{"formula": "Ir1 Sr4 Zn1", "sg": "C2/c", "xc": "r2SCAN", "ωp [eV]": 2.32, "root mean square (RMS) electron velocity on the Fermi surface [×10⁵ m/s]": 3.44, "product of resistivity and mean free path [×10⁻¹⁶ Ω m²]": 33.6, "smallest principal plasma frequency [eV]": 1.81, "largest principal plasma frequency [eV]": 2.81, "ρλ product along the best axis [×10⁻¹⁶ Ω m²]": 24.0}
{"formula": "Y2InSn2", "sg": "P4/mbm", "xc": "r2SCAN", "average QTAIM atomic volume of Y [Å³]": 18.2, "average QTAIM atomic volume of In [Å³]": 31.4, "average QTAIM atomic volume of Sn [Å³]": 33.5}